Relaxed structures from a DFT study of Mn substituting for Co at the Σ3 (112)[1-10] symmetric tilt grain boundary in fluorite CoSi2

They can include metastable forms and reference structures, such as a clean host or a free molecule. Learned potentials proposed many of the starting structures, and made any amorphous part.

A slab (65 Co, 1 Mn and 132 Si atoms, net moment 4.4 μB), relaxed in r2SCAN with the first 27 atoms held:
198
Lattice="11.276 0 0 0 9.2068 0 0 0 36.63" pbc="T T F"
Si 0.942 2.056 15.955
Si 4.701 2.056 15.955
Si 8.459 2.056 15.955
Co 0.942 4.343 16.138
Co 4.701 4.343 16.138
Co 8.459 4.343 16.138
Si 0.942 6.712 16.061
Si 4.701 6.712 16.061
Si 8.459 6.712 16.061
Si 2.821 5.323 17.182
Si 6.58 5.323 17.182
Si 10.339 5.323 17.182
Co 2.821 7.716 17.198
Co 6.58 7.716 17.198
Co 10.339 7.716 17.198
Si 2.821 0.9 17.333
Si 6.58 0.9 17.333
Si 10.339 0.9 17.333
Si 0.942 2.677 18.299
Si 4.701 2.677 18.299
Si 8.459 2.677 18.299
Co 0.942 4.953 18.475
Co 4.701 4.953 18.475
Co 8.459 4.953 18.475
Si 0.942 7.269 18.515
Si 4.701 7.269 18.515
Si 8.459 7.269 18.515
Co 6.587 4.188 6.471
Co 10.367 4.217 6.487
Si 6.621 6.442 6.54
Si 2.78 6.578 6.519
Si 10.316 6.457 6.551
Mn 4.713 2.649 7.311
Si 4.679 5.041 7.327
Si 4.693 0.26 7.378
Si 0.947 5.024 7.432
Si 8.48 4.983 7.443
Co 0.931 7.316 7.41
Co 4.691 7.259 7.357
Co 8.454 7.308 7.438
Si 0.941 0.378 7.53
Si 8.468 0.368 7.538
Co 2.861 1.23 8.442
Co 6.548 1.218 8.438
Co 10.345 1.23 8.468
Si 2.717 3.491 8.474
Si 2.827 8.127 8.497
Si 6.562 8.113 8.475
Si 10.338 8.126 8.496
Si 6.687 3.488 8.584
Si 10.329 3.477 8.58
Co 4.681 4.203 9.505
Si 4.697 6.525 9.547
Si 8.454 1.945 9.596
Si 0.963 1.951 9.597
Co 0.956 4.274 9.604
Si 0.938 6.568 9.576
Si 8.462 6.558 9.59
Si 4.707 1.907 9.697
Co 8.476 4.27 9.656
Si 2.819 0.435 10.641
Si 6.586 0.429 10.637
Si 10.342 0.449 10.643
Co 2.835 7.325 10.639
Co 6.558 7.323 10.628
Si 2.849 5.017 10.663
Si 6.546 5.018 10.658
Si 10.361 5.037 10.686
Co 10.345 7.343 10.653
Si 4.697 3.494 11.738
Si 0.954 8.104 11.724
Si 4.699 8.093 11.732
Si 8.449 8.098 11.715
Co 0.949 1.188 11.766
Co 4.705 1.173 11.791
Co 8.456 1.185 11.765
Si 0.942 3.488 11.766
Si 8.465 3.48 11.794
Co 2.829 4.245 12.846
Co 6.568 4.246 12.843
Si 2.822 6.551 12.809
Si 6.577 6.552 12.806
Si 10.337 6.552 12.817
Si 2.823 1.947 12.868
Si 6.582 1.946 12.868
Si 10.341 1.947 12.858
Co 10.346 4.247 12.865
Si 0.942 0.435 13.913
Si 4.701 0.428 13.928
Si 8.459 0.432 13.913
Si 0.952 5.035 13.922
Si 4.699 5.034 13.924
Si 8.455 5.032 13.92
Co 0.942 7.328 13.889
Co 4.702 7.323 13.894
Co 8.457 7.326 13.886
Si 2.822 8.105 14.908
Si 6.581 8.105 14.909
Si 10.338 8.107 14.908
Si 2.822 3.574 15.018
Si 6.579 3.575 15.017
Si 10.339 3.575 15.026
Co 2.821 1.178 15.102
Co 6.582 1.178 15.101
Co 10.338 1.18 15.097
Co 2.821 1.868 19.336
Co 6.579 1.869 19.337
Co 10.339 1.869 19.336
Si 2.821 8.741 19.431
Si 6.58 8.741 19.431
Si 10.339 8.741 19.43
Si 2.821 4.192 19.542
Si 6.58 4.192 19.542
Si 10.338 4.192 19.542
Si 0.942 1.147 20.529
Si 4.7 1.147 20.529
Si 8.459 1.147 20.529
Si 0.942 5.734 20.593
Si 4.701 5.733 20.593
Si 8.46 5.733 20.593
Co 0.942 8.069 20.587
Co 4.7 8.069 20.587
Co 8.459 8.069 20.587
Si 2.822 2.645 21.592
Si 6.581 2.645 21.592
Si 10.339 2.645 21.592
Co 2.821 4.963 21.675
Co 6.579 4.963 21.675
Co 10.338 4.963 21.676
Si 2.821 7.269 21.681
Si 6.58 7.269 21.681
Si 10.338 7.269 21.681
Co 0.942 1.9 22.688
Co 4.701 1.9 22.688
Co 8.46 1.9 22.688
Si 0.941 4.193 22.744
Si 4.699 4.193 22.744
Si 8.458 4.193 22.744
Si 0.942 8.809 22.756
Si 4.701 8.809 22.756
Si 8.46 8.809 22.756
Si 2.82 1.142 23.799
Si 6.579 1.142 23.799
Si 10.338 1.142 23.799
Si 2.823 5.733 23.842
Si 6.582 5.733 23.842
Si 10.341 5.733 23.842
Co 2.821 8.043 23.846
Co 6.58 8.043 23.846
Co 10.338 8.043 23.846
Si 0.944 2.655 24.879
Si 4.702 2.655 24.879
Si 8.461 2.655 24.879
Co 0.945 4.95 24.911
Co 4.703 4.95 24.911
Co 8.462 4.95 24.911
Si 0.941 7.252 24.913
Si 4.7 7.252 24.913
Si 8.459 7.252 24.913
Co 2.823 1.886 25.983
Co 6.582 1.886 25.983
Co 10.34 1.886 25.983
Si 2.823 4.196 26.006
Si 6.582 4.196 26.006
Si 10.34 4.196 26.006
Si 2.821 8.789 26.012
Si 6.58 8.789 26.012
Si 10.339 8.789 26.012
Si 0.943 1.136 27.055
Si 4.701 1.136 27.055
Si 8.46 1.136 27.055
Si 0.946 5.713 27.058
Si 4.705 5.713 27.058
Si 8.463 5.713 27.058
Co 0.94 8.014 27.099
Co 4.699 8.014 27.098
Co 8.457 8.014 27.099
Si 2.825 2.678 28.141
Si 6.584 2.678 28.141
Si 10.343 2.678 28.142
Co 2.825 4.984 28.183
Co 6.584 4.984 28.183
Co 10.343 4.984 28.183
Si 2.819 7.226 28.188
Si 6.577 7.226 28.188
Si 10.336 7.226 28.188
Si 0.946 4.136 29.139
Si 4.704 4.135 29.139
Si 8.463 4.136 29.139
Si 0.949 8.848 29.145
Si 4.708 8.848 29.145
Si 8.467 8.848 29.145
Co 0.947 1.869 29.246
Co 4.706 1.868 29.246
Co 8.464 1.868 29.246
Si 2.827 1.103 30.135
Si 6.586 1.103 30.135
Si 10.344 1.103 30.135

A slab (65 Co, 1 Mn and 132 Si atoms), relaxed in r2SCAN with the first 27 atoms held:
198
Lattice="11.276 0 0 0 9.2068 0 0 0 36.63" pbc="T T F"
Si 0.942 2.056 15.955
Si 4.701 2.056 15.955
Si 8.459 2.056 15.955
Co 0.942 4.343 16.138
Co 4.701 4.343 16.138
Co 8.459 4.343 16.138
Si 0.942 6.712 16.061
Si 4.701 6.712 16.061
Si 8.459 6.712 16.061
Si 2.821 5.323 17.182
Si 6.58 5.323 17.182
Si 10.339 5.323 17.182
Co 2.821 7.716 17.198
Co 6.58 7.716 17.198
Co 10.339 7.716 17.198
Si 2.821 0.9 17.333
Si 6.58 0.9 17.333
Si 10.339 0.9 17.333
Si 0.942 2.677 18.299
Si 4.701 2.677 18.299
Si 8.459 2.677 18.299
Co 0.942 4.953 18.475
Co 4.701 4.953 18.475
Co 8.459 4.953 18.475
Si 0.942 7.269 18.515
Si 4.701 7.269 18.515
Si 8.459 7.269 18.515
Si 2.826 6.966 6.296
Co 6.621 4.199 6.465
Co 10.311 4.198 6.465
Si 6.617 6.462 6.517
Si 10.311 6.461 6.517
Si 0.852 5 7.398
Si 4.803 5 7.4
Co 0.946 7.313 7.388
Co 4.707 7.312 7.386
Co 8.464 7.331 7.403
Si 0.935 0.395 7.512
Si 4.714 0.396 7.511
Si 8.462 0.397 7.505
Si 8.465 5.008 7.466
Mn 2.826 5.685 8.377
Co 2.825 1.22 8.488
Co 6.585 1.238 8.454
Co 10.341 1.239 8.453
Si 2.823 3.4 8.524
Si 6.586 8.142 8.466
Si 10.342 8.142 8.467
Si 2.827 8.177 8.48
Si 6.595 3.488 8.58
Si 10.328 3.488 8.58
Si 0.937 1.968 9.611
Si 4.714 1.967 9.611
Si 8.463 1.974 9.601
Co 0.959 4.283 9.605
Co 4.69 4.283 9.605
Si 0.877 6.583 9.562
Si 4.773 6.584 9.561
Si 8.462 6.569 9.564
Co 8.462 4.279 9.655
Si 6.584 0.456 10.633
Si 10.339 0.457 10.632
Co 2.826 7.283 10.582
Co 6.592 7.349 10.638
Co 10.333 7.349 10.638
Si 2.824 0.425 10.65
Si 2.825 4.977 10.734
Si 6.576 5.03 10.688
Si 10.351 5.031 10.687
Si 0.958 8.1 11.712
Si 4.692 8.101 11.712
Si 8.463 8.116 11.723
Co 0.948 1.18 11.768
Co 4.699 1.181 11.767
Co 8.462 1.193 11.767
Si 0.937 3.48 11.77
Si 4.706 3.481 11.77
Si 8.459 3.486 11.796
Si 2.821 6.558 12.796
Si 6.578 6.555 12.809
Si 10.339 6.555 12.809
Si 2.823 1.948 12.866
Si 6.58 1.948 12.863
Si 10.344 1.948 12.863
Co 2.822 4.244 12.878
Co 6.575 4.248 12.864
Co 10.345 4.248 12.863
Si 0.942 0.435 13.915
Si 4.7 0.435 13.915
Si 8.459 0.436 13.915
Si 0.944 5.037 13.929
Si 4.701 5.037 13.929
Si 8.46 5.035 13.925
Co 0.949 7.329 13.879
Co 4.694 7.33 13.879
Co 8.46 7.329 13.885
Si 2.823 8.109 14.912
Si 6.579 8.107 14.907
Si 10.342 8.107 14.906
Si 2.821 3.572 15.034
Si 6.58 3.574 15.026
Si 10.338 3.574 15.026
Co 2.821 1.181 15.097
Co 6.58 1.179 15.098
Co 10.339 1.179 15.098
Co 2.821 1.869 19.336
Co 6.58 1.869 19.337
Co 10.338 1.869 19.337
Si 2.821 8.741 19.43
Si 6.58 8.741 19.43
Si 10.339 8.741 19.43
Si 2.821 4.192 19.541
Si 6.58 4.192 19.542
Si 10.338 4.192 19.542
Si 0.942 1.147 20.528
Si 4.7 1.147 20.528
Si 8.459 1.147 20.529
Si 0.942 5.734 20.593
Si 4.701 5.734 20.593
Si 8.459 5.734 20.593
Co 0.941 8.07 20.587
Co 4.7 8.07 20.587
Co 8.459 8.07 20.587
Si 2.822 2.645 21.592
Si 6.581 2.645 21.592
Si 10.339 2.645 21.592
Co 2.821 4.964 21.675
Co 6.579 4.964 21.675
Co 10.338 4.964 21.675
Si 2.821 7.269 21.681
Si 6.579 7.269 21.681
Si 10.338 7.269 21.681
Co 0.942 1.9 22.687
Co 4.7 1.9 22.687
Co 8.459 1.9 22.688
Si 0.94 4.193 22.744
Si 4.699 4.193 22.744
Si 8.458 4.193 22.744
Si 0.942 8.809 22.757
Si 4.701 8.809 22.756
Si 8.459 8.809 22.756
Si 2.82 1.143 23.799
Si 6.578 1.143 23.799
Si 10.337 1.143 23.799
Si 2.823 5.733 23.841
Si 6.582 5.733 23.842
Si 10.34 5.733 23.842
Co 2.821 8.044 23.846
Co 6.579 8.044 23.846
Co 10.338 8.044 23.846
Si 0.943 2.656 24.879
Si 4.702 2.656 24.879
Si 8.461 2.656 24.879
Co 0.944 4.951 24.911
Co 4.702 4.95 24.911
Co 8.461 4.951 24.911
Si 0.941 7.252 24.913
Si 4.7 7.252 24.913
Si 8.458 7.252 24.913
Co 2.822 1.887 25.983
Co 6.581 1.887 25.983
Co 10.34 1.887 25.983
Si 2.823 4.196 26.006
Si 6.581 4.196 26.006
Si 10.34 4.196 26.006
Si 2.821 8.79 26.012
Si 6.58 8.79 26.012
Si 10.338 8.79 26.012
Si 0.942 1.137 27.055
Si 4.701 1.137 27.055
Si 8.46 1.137 27.055
Si 0.945 5.713 27.058
Si 4.704 5.713 27.058
Si 8.463 5.713 27.058
Co 0.94 8.015 27.099
Co 4.698 8.015 27.099
Co 8.457 8.015 27.098
Si 2.825 2.678 28.141
Si 6.584 2.678 28.141
Si 10.342 2.678 28.141
Co 2.825 4.985 28.183
Co 6.584 4.985 28.183
Co 10.342 4.985 28.183
Si 2.818 7.227 28.188
Si 6.577 7.227 28.188
Si 10.335 7.227 28.188
Si 0.945 4.136 29.139
Si 4.704 4.136 29.139
Si 8.462 4.136 29.139
Si 0.949 8.849 29.145
Si 4.707 8.849 29.145
Si 8.466 8.848 29.145
Co 0.947 1.869 29.246
Co 4.705 1.869 29.246
Co 8.464 1.869 29.246
Si 2.827 1.104 30.135
Si 6.585 1.104 30.135
Si 10.344 1.104 30.135

A slab (65 Co, 1 Mn and 132 Si atoms, net moment 0.2 μB), relaxed in r2SCAN with the first 27 atoms held:
198
Lattice="11.276 0 0 0 9.2068 0 0 0 36.63" pbc="T T F"
Si 0.942 2.056 15.955
Si 4.701 2.056 15.955
Si 8.459 2.056 15.955
Co 0.942 4.343 16.138
Co 4.701 4.343 16.138
Co 8.459 4.343 16.138
Si 0.942 6.712 16.061
Si 4.701 6.712 16.061
Si 8.459 6.712 16.061
Si 2.821 5.323 17.182
Si 6.58 5.323 17.182
Si 10.339 5.323 17.182
Co 2.821 7.716 17.198
Co 6.58 7.716 17.198
Co 10.339 7.716 17.198
Si 2.821 0.9 17.333
Si 6.58 0.9 17.333
Si 10.339 0.9 17.333
Si 0.942 2.677 18.299
Si 4.701 2.677 18.299
Si 8.459 2.677 18.299
Co 0.942 4.953 18.475
Co 4.701 4.953 18.475
Co 8.459 4.953 18.475
Si 0.942 7.269 18.515
Si 4.701 7.269 18.515
Si 8.459 7.269 18.515
Co 2.831 4.141 6.496
Co 6.59 4.141 6.496
Co 10.348 4.14 6.496
Si 2.828 6.376 6.549
Si 6.587 6.376 6.549
Si 10.345 6.376 6.549
Si 0.951 4.948 7.436
Si 4.709 4.948 7.436
Si 8.468 4.948 7.436
Co 0.949 7.261 7.413
Co 4.707 7.262 7.412
Co 8.466 7.261 7.412
Si 0.946 0.347 7.507
Si 4.704 0.347 7.507
Si 8.463 0.347 7.507
Co 2.826 1.195 8.455
Co 6.585 1.195 8.455
Co 10.343 1.195 8.455
Si 2.828 8.094 8.473
Si 6.587 8.095 8.473
Si 10.345 8.094 8.473
Si 2.823 3.445 8.587
Si 6.582 3.445 8.588
Si 10.34 3.445 8.588
Si 0.947 1.936 9.591
Si 4.705 1.936 9.591
Si 8.464 1.936 9.591
Co 0.946 4.243 9.637
Co 4.704 4.243 9.636
Co 8.463 4.244 9.637
Si 0.945 6.535 9.575
Si 4.704 6.536 9.575
Si 8.462 6.536 9.575
Si 2.824 0.433 10.634
Si 6.583 0.433 10.634
Si 10.341 0.433 10.634
Co 2.825 7.326 10.638
Co 6.583 7.326 10.638
Co 10.342 7.326 10.639
Si 2.826 5.024 10.681
Si 6.584 5.024 10.681
Si 10.343 5.024 10.681
Si 0.946 8.099 11.717
Si 4.704 8.098 11.717
Si 8.463 8.099 11.716
Co 0.945 1.179 11.765
Co 4.703 1.179 11.765
Co 8.462 1.179 11.765
Si 0.942 3.474 11.793
Si 4.7 3.474 11.793
Si 8.459 3.474 11.793
Si 2.821 6.552 12.812
Si 6.58 6.551 12.812
Si 10.338 6.552 12.813
Si 2.824 1.944 12.859
Si 6.582 1.944 12.858
Si 10.341 1.944 12.858
Co 2.822 4.245 12.865
Co 6.581 4.245 12.864
Co 10.339 4.245 12.864
Si 0.942 0.433 13.914
Si 4.701 0.433 13.914
Si 8.459 0.433 13.914
Si 0.943 5.035 13.926
Si 4.702 5.035 13.926
Si 8.46 5.035 13.926
Co 0.942 7.329 13.888
Co 4.701 7.328 13.888
Co 8.459 7.329 13.887
Si 2.823 8.107 14.909
Si 6.581 8.108 14.909
Si 10.339 8.108 14.91
Si 2.821 3.574 15.026
Si 6.58 3.575 15.026
Si 10.338 3.575 15.026
Co 2.822 1.181 15.097
Co 6.58 1.181 15.097
Co 10.339 1.181 15.096
Co 2.821 1.867 19.336
Co 6.582 1.868 19.339
Co 10.337 1.87 19.336
Si 2.821 8.742 19.433
Si 6.581 8.741 19.431
Si 10.339 8.743 19.43
Si 2.821 4.191 19.54
Si 6.581 4.19 19.542
Si 10.338 4.193 19.543
Si 0.939 1.149 20.531
Si 4.702 1.143 20.522
Si 8.461 1.149 20.541
Si 0.942 5.731 20.595
Si 4.703 5.728 20.595
Si 8.462 5.733 20.593
Co 0.941 8.069 20.585
Co 4.7 8.065 20.583
Co 8.461 8.071 20.585
Si 2.816 2.64 21.593
Si 6.592 2.64 21.597
Si 10.337 2.647 21.589
Co 2.817 4.956 21.675
Co 6.587 4.957 21.677
Co 10.339 4.96 21.682
Si 2.821 7.263 21.674
Si 6.581 7.261 21.67
Si 10.339 7.265 21.673
Co 0.927 1.901 22.696
Co 4.703 1.892 22.679
Co 8.473 1.901 22.714
Si 4.701 4.189 22.735
Si 0.94 4.203 22.76
Si 8.462 4.195 22.759
Si 0.948 8.807 22.754
Si 4.704 8.801 22.754
Si 8.472 8.805 22.754
Si 2.821 1.136 23.781
Si 6.581 1.136 23.799
Si 10.339 1.141 23.828
Si 2.817 5.729 23.834
Si 6.598 5.724 23.844
Si 10.342 5.732 23.844
Co 2.821 8.031 23.842
Co 6.589 8.035 23.828
Co 10.351 8.033 23.839
Si 8.468 2.646 24.905
Si 0.925 2.673 24.861
Si 4.705 2.662 24.853
Co 8.483 4.939 24.939
Co 0.93 4.968 24.947
Co 4.707 4.956 24.901
Si 4.711 7.25 24.902
Si 8.454 7.237 24.907
Si 0.958 7.264 24.956
Co 2.823 1.903 25.949
Co 6.557 1.891 25.987
Si 2.832 4.231 25.974
Si 6.58 4.208 26.003
Si 10.345 4.182 26.041
Si 10.356 8.734 25.959
Si 2.847 8.768 25.994
Si 6.59 8.774 25.987
Co 10.35 1.838 26.079
Si 1.003 1.116 26.938
Si 4.694 1.138 27.073
Si 8.373 1.14 27.061
Si 0.962 5.748 27.1
Si 4.698 5.728 27.057
Si 8.498 5.705 27.096
Co 4.725 8.03 27.086
Co 8.488 8.024 27.074
Co 0.964 8.078 27.191
Si 2.878 2.716 28.019
Si 6.512 2.681 28.148
Si 10.283 2.688 28.186
Co 2.82 4.983 28.169
Co 6.581 4.985 28.172
Si 10.344 7.129 28.16
Si 6.591 7.235 28.191
Mn 10.307 0.277 28.306
Co 10.421 4.894 28.274
Si 2.839 7.256 28.252
Si 4.716 4.184 29.139
Si 8.411 4.157 29.146
Si 4.609 8.87 29.124
Si 1.151 0.016 29.174
Si 8.161 8.848 29.18
Co 4.568 1.869 29.328
Co 8.426 1.877 29.253
Si 1.071 4.024 29.26
Si 2.341 1.832 30.145
Si 6.525 1.349 30.24
Si 10.424 1.309 30.358

A slab (66 Co and 132 Si atoms), relaxed in r2SCAN with the first 27 atoms held:
198
Lattice="11.276 0 0 0 9.2068 0 0 0 36.63" pbc="T T F"
Si 0.942 2.056 15.955
Si 4.701 2.056 15.955
Si 8.459 2.056 15.955
Co 0.942 4.343 16.138
Co 4.701 4.343 16.138
Co 8.459 4.343 16.138
Si 0.942 6.712 16.061
Si 4.701 6.712 16.061
Si 8.459 6.712 16.061
Si 2.821 5.323 17.182
Si 6.58 5.323 17.182
Si 10.339 5.323 17.182
Co 2.821 7.716 17.198
Co 6.58 7.716 17.198
Co 10.339 7.716 17.198
Si 2.821 0.9 17.333
Si 6.58 0.9 17.333
Si 10.339 0.9 17.333
Si 0.942 2.677 18.299
Si 4.701 2.677 18.299
Si 8.459 2.677 18.299
Co 0.942 4.953 18.475
Co 4.701 4.953 18.475
Co 8.459 4.953 18.475
Si 0.942 7.269 18.515
Si 4.701 7.269 18.515
Si 8.459 7.269 18.515
Co 2.831 4.141 6.496
Co 6.59 4.141 6.496
Co 10.348 4.141 6.496
Si 2.828 6.376 6.549
Si 6.587 6.376 6.549
Si 10.345 6.376 6.549
Si 0.951 4.948 7.436
Si 4.71 4.948 7.436
Si 8.468 4.948 7.436
Co 0.949 7.262 7.413
Co 4.707 7.262 7.412
Co 8.466 7.262 7.412
Si 0.946 0.347 7.507
Si 4.704 0.347 7.507
Si 8.463 0.347 7.507
Co 2.826 1.195 8.455
Co 6.585 1.195 8.455
Co 10.343 1.195 8.455
Si 2.828 8.095 8.473
Si 6.587 8.095 8.473
Si 10.345 8.095 8.473
Si 2.823 3.445 8.587
Si 6.582 3.445 8.588
Si 10.34 3.445 8.588
Si 0.947 1.936 9.59
Si 4.705 1.936 9.591
Si 8.464 1.936 9.59
Co 0.946 4.243 9.637
Co 4.704 4.243 9.636
Co 8.463 4.244 9.637
Si 0.945 6.536 9.575
Si 4.704 6.536 9.575
Si 8.462 6.536 9.575
Si 2.824 0.433 10.634
Si 6.583 0.433 10.634
Si 10.342 0.433 10.634
Co 2.825 7.326 10.638
Co 6.584 7.326 10.638
Co 10.342 7.326 10.639
Si 2.826 5.024 10.681
Si 6.584 5.024 10.681
Si 10.343 5.024 10.681
Si 0.946 8.099 11.717
Si 4.704 8.098 11.716
Si 8.463 8.099 11.716
Co 0.945 1.18 11.765
Co 4.704 1.179 11.765
Co 8.462 1.18 11.765
Si 0.942 3.475 11.793
Si 4.7 3.475 11.793
Si 8.459 3.474 11.793
Si 2.821 6.552 12.812
Si 6.58 6.552 12.812
Si 10.338 6.552 12.813
Si 2.824 1.944 12.858
Si 6.582 1.944 12.858
Si 10.341 1.944 12.858
Co 2.822 4.245 12.865
Co 6.581 4.245 12.864
Co 10.339 4.245 12.865
Si 0.942 0.433 13.914
Si 4.701 0.433 13.914
Si 8.459 0.433 13.914
Si 0.943 5.035 13.926
Si 4.702 5.035 13.926
Si 8.46 5.035 13.926
Co 0.943 7.329 13.888
Co 4.701 7.328 13.887
Co 8.46 7.329 13.887
Si 2.823 8.107 14.909
Si 6.581 8.108 14.909
Si 10.34 8.108 14.909
Si 2.821 3.574 15.026
Si 6.58 3.575 15.026
Si 10.338 3.575 15.026
Co 2.822 1.181 15.097
Co 6.58 1.181 15.096
Co 10.339 1.181 15.096
Co 2.821 1.868 19.336
Co 6.583 1.867 19.338
Co 10.337 1.869 19.336
Si 2.821 8.742 19.433
Si 6.58 8.74 19.431
Si 10.338 8.742 19.431
Si 2.821 4.191 19.541
Si 6.581 4.19 19.543
Si 10.338 4.191 19.541
Si 0.94 1.149 20.529
Si 4.702 1.142 20.519
Si 8.461 1.148 20.54
Si 0.942 5.73 20.596
Si 4.702 5.727 20.597
Si 8.46 5.731 20.595
Co 0.943 8.068 20.584
Co 4.7 8.065 20.585
Co 8.458 8.07 20.585
Si 2.817 2.639 21.592
Si 6.594 2.639 21.596
Si 10.337 2.643 21.59
Co 2.817 4.955 21.676
Co 6.586 4.955 21.679
Co 10.338 4.956 21.677
Si 2.82 7.264 21.677
Si 6.579 7.259 21.675
Si 10.338 7.261 21.667
Co 0.931 1.897 22.695
Co 4.707 1.892 22.673
Co 8.473 1.895 22.716
Si 4.701 4.191 22.739
Si 0.939 4.202 22.757
Si 8.463 4.192 22.757
Si 0.942 8.803 22.754
Si 4.698 8.799 22.758
Si 8.464 8.8 22.756
Si 2.827 1.133 23.777
Si 6.579 1.13 23.802
Si 10.341 1.133 23.825
Si 2.816 5.728 23.832
Si 6.593 5.719 23.846
Si 10.336 5.726 23.839
Co 6.583 8.03 23.836
Co 10.343 8.023 23.83
Co 2.811 8.027 23.85
Si 4.718 2.662 24.848
Si 8.47 2.639 24.905
Si 0.945 2.675 24.852
Co 8.476 4.93 24.941
Co 0.93 4.971 24.945
Co 4.7 4.958 24.911
Si 4.705 7.247 24.905
Si 8.45 7.232 24.912
Si 0.942 7.272 24.962
Co 2.853 1.902 25.939
Si 10.334 8.748 25.943
Co 6.561 1.882 25.99
Si 2.825 4.229 25.974
Si 6.572 4.197 26.003
Si 10.344 4.19 26.035
Si 2.827 8.77 25.999
Si 6.578 8.765 25.997
Co 10.372 1.843 26.074
Si 1.03 1.158 26.939
Si 8.392 1.138 27.041
Si 4.703 1.126 27.068
Si 4.669 5.706 27.074
Si 8.486 5.695 27.094
Si 0.942 5.785 27.085
Co 4.694 8.009 27.091
Co 8.486 8.027 27.089
Co 0.906 8.136 27.217
Si 2.893 2.721 28.007
Si 6.529 2.665 28.155
Si 10.312 2.694 28.163
Co 10.42 4.917 28.243
Co 2.76 4.976 28.181
Co 6.575 4.961 28.176
Si 10.321 7.113 28.173
Si 6.565 7.21 28.176
Si 2.802 7.26 28.279
Co 10.232 0.164 28.386
Si 8.439 4.138 29.133
Si 4.696 4.18 29.142
Si 4.608 8.862 29.122
Si 1.129 0.006 29.188
Co 8.486 1.828 29.244
Si 8.09 8.831 29.173
Co 4.576 1.859 29.32
Si 1.008 3.839 29.317
Si 2.368 1.801 30.139
Si 6.545 1.312 30.231
Si 10.541 1.489 30.309
